{"compound": "BaMnF4", "space_group": "Cmc21", "method": "HSE06+D3", "compression modulus [GPa]": 58}